First-principles data

## amorphous In-Ga-Zn oxide (In:Ga:Zn = 1:3:2), Zn atom (bonded to 5 O; 3.60 Å from the defect) at an O vacancy holding one H (charge -1; as H on metal; the missing O was bonded to 2 Ga and 1 Zn; nearest metals Zn at 1.2 Å, Ga at 1.8 Å, Ga at 2.2 Å, Zn at 3.1 Å and Zn at 3.6 Å)
LAK on r2SCAN geometries results
remark: such values missed their lab check; a learned potential made the glass; metals trap two of the electrons, and in HSE06 such forms are almost never as stable as charge +1; includes a lasting rearrangement of the glass; the sign means little, as η is near 1
C_Q (e²qQ/h) of ⁶⁷Zn: -14.0 MHz

## molybdenum (Im-3m, no. 229), magnesium on the molybdenum site at a pure edge dislocation with Burgers vector along ⟨100⟩, Burgers vector ⟨100⟩, line along ⟨011⟩, glide plane (011), one defect per 8.9 Å of line
GGA-PBEsol results
distance between Mg and its closest neighboring atom in the bulk: 2.76 Å
Löwdin charge of Mg in the bulk: 1.17 e

## Pt(111), with a quarter layer of O in fcc hollows (2×2), etch step HF(g) → F (on 1 Pt) + H (on 1 O) (HF splitting its H-F bond, starting over Pt and O), 1.07 nm² cell
rev-vdW-DF2//r2SCAN+rVV10 results
remark: not checked against measurements; its electronic state is in doubt
intrinsic barrier from the adsorbed state: 0.30 eV
ΔETS (relative to the separated reactants): 0.09 eV
energy barrier for the back reaction: 0.15 eV
overall activation energy, taken as the largest climb from any state to a later one: 0.30 eV

## rutile germanium dioxide (P42/mnm, no. 136), sulfur dopant on an oxygen site, neutral, 1e20 defects/cm³
HSE06 (partly with r2SCAN force constants) + T-matrix and Boltzmann transport results
remark: the same calculation in r2SCAN missed its lab check
average phonon-defect scattering rate at 1.5 THz: 0.67 ns⁻¹
average phonon-defect scattering rate at 2 THz: 2.7 ns⁻¹
average phonon-defect scattering rate at 3 THz: 77 ns⁻¹
average phonon-defect scattering rate at 4 THz: 32 ns⁻¹
average phonon-defect scattering rate at 6 THz: 74 ns⁻¹
average phonon-defect scattering rate at 8 THz: 54 ns⁻¹

## cleavage of adsorbed SiF3I into adsorbed SiF3 and one I adatom on the Si-terminated (021) face of TiSi2 in the C49 structure (lattice constants ordered a < c < b)
harmonic transition-state theory on optB88-vdW//rev-vdW-DF2 results
remark: the same calculation in rev-vdW-DF2 missed its lab check on barriers
log10 of the forward rate constant in s⁻¹ at 200 °C: 9.2
log10 of the forward rate constant in s⁻¹ at 300 °C: 9.7
log10 of the forward rate constant in s⁻¹ at 400 °C: 10.1
log10 of the backward rate constant in site⁻¹ s⁻¹ at 300 °C and unit coverages: -2.0
log10 of the reaction probability per gas-surface collision at 300 °C: -3.3

## bare Rh(111) surface, Si atom (in ClSi; bonded to Cl, and to 3 Rh of the surface) of reacted SiCl2 (split into ClSi (on Rh) and Cl (on Rh)), coverage 1.01 per nm²
r2SCAN ΔSCF on r2SCAN+rVV10 geometries results
remark: not checked against measurements; other products may be lower
XPS chemical shift of Si 2p3/2 vs. Si bonded to 2 Cl in SiCl2(g) (adsorbate-free surface work function added): -4.50 eV
initial-state Si 2p3/2 CLS vs Si bonded to 2 Cl in SiCl2(g), after adding Φ of the adsorbate-free surface: -0.63 eV
relaxation contribution to the Si 2p3/2 chemical shift relative to Si bonded to 2 Cl in the free SiCl2 molecule, after addition of the adsorbate-free substrate's work function: -3.87 eV

## SiI2 adsorbed on Si-terminated MnP-type RhSi(011) (axes b < a < c)
detailed balance with unit sticking on r2SCAN+rVV10//rev-vdW-DF2 results
remark: the same calculation in rev-vdW-DF2 missed its lab check on binding energies; some starts fell apart, so it may be short-lived
desorption rate constant at 200 °C, log10(k/s⁻¹): -17.8
desorption rate constant at 300 °C, log10(k/s⁻¹): -11.8
desorption rate constant at 400 °C, log10(k/s⁻¹): -7.5

## adatom of Au on free-standing puckered monolayer SnS
rev-vdW-DF2 results
remark: such values missed their lab check
(0/+) charge transition level above the VBM: 0.43 eV
(0/+) charge transition level below the CBM: 1.08 eV
Fermi-level position of the +1/0 charge-state transition, with the vacuum level as zero: -4.36 eV
(−/0) charge transition level above the VBM: 0.62 eV
(−/0) charge transition level below the CBM: 0.88 eV
Fermi-level position of the 0/-1 charge-state transition, with the vacuum level as zero: -4.17 eV

## FE KNbO3 (tetragonal, P4mm, (001) orientation) between the Rh-terminated faces of two RhAl(001) electrodes shorted together, 17 cation planes thick, ending in NbO2, CsCl-type RhAl strained to fit the film, abrupt single-domain model
RPBE on r2SCAN+rVV10 geometries results
remark: the same calculation in r2SCAN+rVV10 missed its lab check; the electrode is strained by up to 5.6%; sensitive to the k-mesh; carriers spilled into the film in r2SCAN+rVV10, so barriers and fields reflect a pinned band edge, not the interface; includes any change in the interface's bonding
electron barrier change ΔΦn upon polarization switching (away from the electrode minus toward it): 0.34 eV

## amorphous InGaZnO4, O atom (bonded to 1 In, 1 Ga and 2 Zn; 3.50 Å from the defect) at an O vacancy holding two H (charge +2; as one H on metal and a hydroxyl; the missing O was bonded to 2 In, 1 Ga and 1 Zn; nearest metals Ga at 2.0 Å, In at 2.2 Å, Zn at 2.5 Å, In at 2.5 Å and Zn at 3.2 Å)
LAK on r2SCAN geometries results
remark: such values missed their lab check; a learned potential made the glass
¹⁷O quadrupolar coupling constant C_Q: 1.36 MHz

## thermal ALD of Mo3Si on Si-terminated Mo3Si(110) from MoOCl4, then SiH3Cl, doses: 10 Pa for 2 s then 100 Pa for 10 s, with 5 s purges
a mean-field microkinetic model on RPBE//rev-vdW-DF2 (worse than guessing on published processes) results
remark: this model missed its lab check; some by-products' volatility is assumed; saturation is unsure, as dense layers rebuild the surface; no growth of Mo3Si, with solid SiO2 favoured; that may be false, as this functional puts deposition too far uphill; the amount may depend on the film's assumed reach
net Mo GPC at 100 °C: -0.0094 atoms/nm²
net Si GPC at 100 °C: 0.00 atoms/nm²

## EtCp* + O* → cyclo[C(CH2CH2)CHCHCHCH]* + OH* on Ru(10-11)
harmonic transition-state theory on optB88-vdW//rev-vdW-DF2 results
remark: the same calculation in rev-vdW-DF2 missed its lab check on barriers
log₁₀(k1/s⁻¹), forward step, per site with θ = 1 for each adsorbed reactant, T = 200 °C: -2.2
log₁₀(k1/s⁻¹), forward step, per site with θ = 1 for each adsorbed reactant, T = 300 °C: 0.4
log₁₀(k1/s⁻¹), forward step, per site with θ = 1 for each adsorbed reactant, T = 400 °C: 2.2
log10 of the backward rate constant in site⁻¹ s⁻¹ at 300 °C and unit coverages: 3.3

## wurtzite ZnO with Cd on 25% of the cation sites, (0001) film at +3% biaxial strain, one quasi-random Zn36Cd12O48 cell
DFT-LDA results
remark: not checked against measurements
unit-cell parameter a: 3.376 Å
c-axis lattice constant: 5.059 Å

## GaN(0001) with 0.75 ML OH and 0.25 ML H2O together capping every top Ga atom, Hf atom (in Cl3Hf; bonded to 3 Cl, and to 3 O of the surface) of the adsorbed product of the step O-H* + HfCl4 → O-HfCl3* + HCl, coverage 0.95 per nm²
PBEsol ΔSCF on r2SCAN+rVV10 geometries results
remark: not checked against measurements; the slab has an unscreened polarization field; the surface is metastable, as it has a lower form; the product may have lower forms; less sure for a transition metal in a compound
Hf 4f7/2 XPS peak shift in binding energy, referenced to Hf with 4 bonded Cl neighbours in HfCl4 vapour: -2.30 eV

## Si(111) with a monolayer of H (one on each outermost Si atom), etch step (*Si)Si(OH)3 + HCl(g) → *SiH + SiCl(OH)3(g) (HCl breaking the last Si-Si back bond), 1.15 nm² cell
rev-vdW-DF2//r2SCAN+rVV10 results
remark: not checked against measurements
pre-reaction adsorption energy (negative = favorable): -0.37 eV
relative energy of the separated products (separated reactants = 0): -0.64 eV
final-state energy relative to the separated reactants (products still adsorbed): -0.92 eV
desorption energy E_des of the volatile product: 0.28 eV

## 4H-silicon carbide, rhenium dopant on a silicon site, on the quasi-cubic site of Si, net spin 2 μB at charge +1 and 1 μB at charge 0
HSE06 hybrid DFT results
remark: such barriers missed their lab check, and real ones can be far lower
classical electron capture barrier at charge +1 from the configuration coordinate diagram: 1.25 eV
Marcus barrier height for electron trapping at the defect with charge +1: 0.73 eV
Eb,p (classical, CC diagram, q = 0 before capture): 2.25 eV